First-principles data

| Compound | Symmetry | Theory | Result |
|---|---|---|---|
| Y2Ge5 | Pmmn | r2SCAN meta-GGA | PDOS(EF) of yttrium 4d orbitals per eV per atom of Y 0.42; PDOS(EF) of germanium 4s orbitals per eV per atom of Ge 0.022; PDOS(EF) of germanium 4p orbitals per eV per atom of Ge 0.27 |
| Sc6Ni7Al16 | Fm-3m | r2SCAN meta-GGA | PDOS(EF) of scandium 3d orbitals per eV per atom of Sc 1.18; PDOS(EF) of nickel 3d orbitals per eV per atom of Ni 0.41; PDOS(EF) of aluminum 3p orbitals per eV per atom of Al 0.26 |
| Y2Ir2Sn | Immm | r2SCAN meta-GGA | PDOS(EF) of yttrium 4d orbitals per eV per atom of Y 0.42; PDOS(EF) of iridium 5d orbitals per eV per atom of Ir 0.59; PDOS(EF) of tin 5s orbitals per eV per atom of Sn 0.036; PDOS(EF) of tin 5p orbitals per eV per atom of Sn 0.56 |
| Gd5Pt2In4 | Pbam | r2SCAN meta-GGA | PDOS(EF) of gadolinium 5d orbitals per eV per atom of Gd 0.66; PDOS(EF) of gadolinium 4f orbitals per eV per atom of Gd 0.035; PDOS(EF) of platinum 5d orbitals per eV per atom of Pt 0.11; PDOS(EF) of indium 5s orbitals per eV per atom of In 0.025; PDOS(EF) of indium 5p orbitals per eV per atom of In 0.34 |